First-principles data

The reaction N-H* + HfCp(OMe)3 → N-Hf(C5H5)(OMe)2* + MeOH (HfCp(OMe)3 = (cyclopentadienyl)trimethoxohafnium) at a full inhibitor layer of acetic acid (bound by AcOH + NH2* → C2H3O2* + NH3; 4.3 per nm²), less one molecule per cell, on amorphous Si3N4, surface groups: 4.3 NH2/nm² + 4.3 NH/nm² (lateral cell area 1.16 nm², under 10 Pa of gas) was studied in transition-state theory on optB88-vdW//r2SCAN+rVV10 (remark: not checked against measurements; its edge-sharing tetrahedra may be unusually reactive; one patch of a glass that a learned potential made; the slab has a lower form; with estimated vibrations), where its Arrhenius activation energy at 250 °C, relative to the adsorbed state equals 0.97 eV, its base-10 logarithm of the unimolecular rate constant from the adsorbed state in s⁻¹ at 250 °C equals -1.4, its log10 of the reverse rate constant in s⁻¹ at 250 °C equals 10.8 and its log10 of the reactive sticking probability at 250 °C equals -9.0. an isolated pair of neutral Rb and W atoms (lowest electronic state found, spin-unrestricted) was studied in scalar-relativistic r2SCAN, where its expectation value of S² at a separation of 0.8 Å equals 0.75, its expectation value of S² at a separation of 0.9 Å equals 0.75, its expectation value of S² at a separation of 1 Å equals 3.76, its expectation value of S² at a separation of 1.1 Å equals 0.76, its expectation value of S² at a separation of 1.2 Å equals 0.76 and its expectation value of S² at a separation of 1.3 Å equals 3.76. SrNiIn4 [Cmcm] (r2SCAN structure, axes a < c < b) was studied in LAK, where its ballistic conductance per unit area across the (001) plane equals 0.427 ×10¹⁵ S/m², its ballistic conductance per unit area across the (100) plane equals 0.539 ×10¹⁵ S/m², its ballistic conductance per unit area across the (010) plane equals 0.342 ×10¹⁵ S/m², its ballistic conductance per unit area across the (110) plane equals 0.532 ×10¹⁵ S/m², its ballistic conductance per unit area across the (101) plane equals 0.517 ×10¹⁵ S/m² and its ballistic conductance per unit area across the (011) plane equals 0.427 ×10¹⁵ S/m². the gas-phase reaction Fe(CO)4(NH3) → Fe(CO)3(NH3) + CO was studied in a collision-limit estimate on CCSD(T)//PBE0-D3(BJ) (remark: not checked against measurements; a ground state's spin is unsure; the program warned about an electronic state; a large T1 diagnostic), where its upper limit of log10 k∞ (k∞ in s⁻¹) at 200 °C equals 4.8, its upper limit of log10 k∞ (k∞ in s⁻¹) at 300 °C equals 7.3 and its upper limit of log10 k∞ (k∞ in s⁻¹) at 400 °C equals 9.1. ScIr3Si7 [R-3c] (r2SCAN structure) was studied in PBEsol (remark: its Fermi surface is small, so slight doping could change this greatly), where its ballistic conductance per unit area across the (0001) plane equals 0.0276 ×10¹⁵ S/m², its ballistic conductance per unit area across the (10-10) plane equals 0.0374 ×10¹⁵ S/m², its ballistic conductance per unit area across the (11-20) plane equals 0.0371 ×10¹⁵ S/m² and its ballistic conductance per unit area across the (10-11) plane equals 0.0381 ×10¹⁵ S/m². a two-atom system of uncharged He and Cr in free space (head-on approach along the lowest potential curve found, at the stated c.m. energy) was studied in scalar-relativistic r2SCAN (remark: not checked against measurements), where its classical turning point at 1000 eV equals 0.2158 Å and its classical turning point at 3000 eV equals 0.1133 Å. Within r2SCAN+rVV10 on rescaled rev-vdW-DF2 geometries, the Pt(111) slab with a single Cl-for-Pt substitution at 4.6 Å depth (remark: the same calculation in rev-vdW-DF2 missed its lab check on pure metals) is found to have an E_sub (Cl from HCl(g) − ½H2(g), Pt to Pt(s)) of 3.48 eV. an isolated pair of neutral C and Mg atoms (lowest electronic state found, relative to the separate atoms) was studied in scalar-relativistic ωB97M-V (remark: not checked against measurements), where its interaction energy at a separation of 0.7 Å equals 77.00 eV, its interaction energy at a separation of 0.8 Å equals 49.77 eV, its interaction energy at a separation of 0.9 Å equals 33.84 eV, its interaction energy at a separation of 1 Å equals 23.74 eV, its interaction energy at a separation of 1.1 Å equals 16.80 eV and its interaction energy at a separation of 1.2 Å equals 11.75 eV. Al(acac)Cl adsorbed on Al/Co-terminated CoAl(110) (acac: acetylacetonate) was studied in rev-vdW-DF2 (remark: the program warned about an electronic state), where its Al–O bond length in the adsorbate equals 1.86 Å, its maximum C-O bond length within the adsorbate equals 1.46 Å and its Al–Cl bond length in the adsorbate equals 2.12 Å. Within HSE06 on r2SCAN geometries, a Zn atom (bonded to 5 O; to 4 O without the defect; 2.42 Å from the defect) at an O vacancy holding two H (charge 0; as two H on metals; the missing O was bonded to 2 Ga and 1 Zn; nearest metals Ga at 1.8 Å, Zn at 2.0 Å, Zn at 2.5 Å, Zn at 2.6 Å and Zn at 3.5 Å) in amorphous Ga-Zn oxide (Ga:Zn = 1:2) (remark: such values missed their lab check; a learned potential made the glass; includes a lasting rearrangement of the glass) is found to have a nuclear quadrupole coupling constant C_Q of ⁶⁷Zn of -14.2 MHz. Within optB88-vdW on rev-vdW-DF2 geometries, an ordered monolayer of the carboxylic acid C12H24O3 (R-COOH → RCOO* + H*, R = 11-hydroxyundecyl, H* on a surface anion) on bare monoclinic HfO2(-111) (4.58 molecules per nm², 2 per cell) (remark: not checked against measurements) is found to have an average reaction energy per adsorbate (uncoated surface and gas as reference, negative = favourable) of -3.53 eV. The etch step (*O)SiF3 + CF2(g) → SiF3-CF2-*O (CF2 inserting into the Si-O back bond; once the site has reacted with 1 HF) on (0001) face of alpha-quartz SiO2 bearing 9.7 fluorine atoms per square nanometer (periodic slab with a lateral area of 1.44 nm²) was studied in transition-state theory on rev-vdW-DF2//r2SCAN+rVV10 (remark: r2SCAN+rVV10 missed its lab check on barriers), where its log10 of the forward rate per vacant site (s⁻¹) from the gas at a reactant partial pressure of 1 Torr and 25 °C equals -15.8, its log10 of the forward rate per vacant site (s⁻¹) from the gas at a reactant partial pressure of 1 Torr and 250 °C equals -8.9, its log10 of the forward rate per vacant site (s⁻¹) from the gas at a reactant partial pressure of 1 Torr and 600 °C equals -5.1, its log10 of the rate constant in s⁻¹ for reaction from the adsorbed state at 25 °C equals -8.3 and its log10 of the rate constant in s⁻¹ for reaction from the adsorbed state at 250 °C equals -0.5. the reaction Ni(CH2CHCH2)(CH2CHCH)* → Ni(CH2CHCH2)* + CH2CHCH* on Si-terminated NiSi2(111) was studied in optB88-vdW//rev-vdW-DF2 (remark: this method puts whole depositions too far uphill), where its reaction energy with each species adsorbed separately equals -0.45 eV. Within optB86b-vdW on r2SCAN geometries, aluminum diffusing by the vacancy mechanism in Nb4N3 [I4/mmm, #139] (Nb sublattice, paired with V_Nb, rich limits at the elemental references or the onset of spontaneous vacancy formation, other compounds not considered) (remark: the same calculation in r2SCAN missed its lab check; diffusion in real samples may be far faster) is found to have an E_a for diffusion, equilibrium c_v, Nb-rich of 5.23 eV and an E_a for diffusion, equilibrium c_v, N-rich of 3.22 eV. Within B3LYP-D4/C-PCM, the transition state in the aqueous cleavage of the Hf-N bond of Hf(OH)3-NHHf(OH)3 (a cluster model of the oxidised surface of a nitride of Hf) by OH⁻ (3 further explicit waters, etchant at 1 mol/L, hydrolysis; at this point: Hf-N breaks) is found to have a distance between the central Hf and the leaving N of 3.461 Å and an imaginary frequency (absolute value) of 62 1/cm. Within ωB97M-V//ωB97X-D3(BJ), gaseous AlPhCl (name: chloro(phenyl)aluminium) (remark: not checked against measurements) is found to have a vertical IE of 7.58 eV, an adiabatic ionization energy of 6.68 eV, an electron affinity (vertical) of 1.38 eV, an adiabatic electron affinity E_ea of 1.87 eV and an anion vertical detachment energy of 2.24 eV. t-phase Hf0.5Zr0.5O2 (space group P42/nmc) with 3.12 cation% Gd and 3.12 cation% Ta (no applied stress, one SQS realization with cell contents Hf15Zr15GdTaO64) was studied in PBEsol (remark: the same calculation in r2SCAN+rVV10 missed its lab check; the cell is held, and may deform if free; functionals disagree widely), where its ε_r^S (static, mean) equals 85.5, its ε_min^S (static, smallest principal value) equals 19.6, its intermediate principal clamped static permittivity ε^S equals 112.3 and its ε_max^S (static, largest principal value) equals 124.4. the reaction Ni(iPr-amd)* → Ni(CH3CH(CH2)NC(CH3)NCH(CH3)CH3)* + H* on Al/Ni-terminated NiAl(110) (iPr-amd: N,N'-diisopropylacetamidinate) was studied in rev-vdW-DF2 (remark: the barrier may be too low, as DFT didn't follow the whole path), where its carbon-hydrogen distance in the activated complex (bond being broken) equals 1.58 Å, its absolute value of the transition-state imaginary frequency, frozen slab equals 846 1/cm, its Bader charge on the adsorbate in the transition state (net) equals -0.94 e and its zero-point energy contribution to the forward activation barrier equals -0.16 eV. Within HSE06 (relaxed in HSE06), a single water molecule incorporated molecularly or as two hydroxyl groups in melt-quenched amorphous InGaZnO4 (270 K/ps) (at a site beside a void where it rests at charge 0 as two hydroxyls, with O bonded to Zn at 2.00 Å, Zn at 2.06 Å, Ga at 2.11 Å, and O bonded to Zn at 2.06 Å, In at 2.11 Å) (remark: a learned potential made the glass; not checked against measurements, and a related check on crystals missed; one site in one model) is found to have an energy of the dissociated state (two OH groups) relative to the molecular state of -0.16 eV. Within r2SCAN, t-ZrO2:Lu (P42/nmc) with 6.25% Lu on the cation sublattice and 1.56% charge-compensating V_O on the O sublattice (lattice-matched to the polar phase's (111) plane under 0% biaxial strain, own minimum-energy orientation, cation disorder from a single Zr30Lu2O63 SQS) (remark: the same calculation in r2SCAN+rVV10 missed its lab check) is found to have an ε_r^S (static, mean) of 45.2, a clamped out-of-plane static dielectric constant, with the fourfold axis tilted about 55° from the normal of 43.7, an ε_min^S (static, smallest principal value) of 20.0, an intermediate principal clamped static permittivity ε^S of 57.3 and an ε_max^S (static, largest principal value) of 58.2. Within scalar-relativistic r2SCAN, a two-atom system of uncharged Li and Au in free space (putative electronic ground state) is found to have an energy spacing of the two most stable electronic configurations identified at an interatomic distance of 0.9 Å of 0.92 eV. Within HSE06, substitutional defect As_Se in an unsupported 2H-MoSe2 sheet one monolayer thick (remark: the spin is unsure; such sites, shapes and spins missed their lab check) is found to have a spin magnetic moment per supercell, charge state +1 of 2 Bohr magnetons. Within HSE06, a Si atom (bonded to 4 O at 1.57 to 1.70 Å; 2.1 Å from the defect's centre; 1.2 Å into the amorphous SiO2 from the interface) at an O vacancy with added 2 H (charge +4; 0.8 Å into the amorphous SiO2 from the interface) in a stack of amorphous SiO2 on amorphous InGaZnO4 (remark: one small model of the interface; includes a wider rearrangement of the stack; the passivant doesn't stay bonded at the defect) is found to have a ground-state IAO charge of Si of 1.78 e. solid Mo(C8H11N)(CO)3 (C8H11N has SMILES CN(C)c1ccccc1) (hypothetical molecular crystal built by substitution into the Cr analogue's structure, P-1, 4 f.u. per primitive cell) was studied in r2SCAN-D4//rev-vdW-DF2 (remark: the same calculation in rev-vdW-DF2 missed its lab check on differences between like compounds), where its E_sub (no ZPE or thermal corrections) equals 122.4 kJ/mol, its ΔH_subl at 298 K (est., static energy less 2RT) equals 117.5 kJ/mol and its D4 dispersion correction to the static sublimation energy equals 56.2 kJ/mol.